[r2SCAN] Pb on ZnO(10-10): specific interfacial energy = 0.94 J/m²